Computed values

Calculations on substitutional phosphorus on the magnesium site in Mg3CdTe4 (space group P-43m, #215) (ordered phase of the alloy) with HSE06 hybrid DFT yield a distance from the P atom to its nearest neighbour, Te (charge +2) of 2.61 Å, a displacement of the P atom from the lattice site (charge +2) of 0.02 Å, a distance from the P atom to its nearest neighbour, Te (charge 0) of 2.70 Å, a displacement of the P atom from the lattice site (charge 0) of 0.57 Å, a distance from the P atom to its nearest neighbour, Te (charge -1) of 2.65 Å and a displacement of the P atom from the lattice site (charge -1) of 1.06 Å.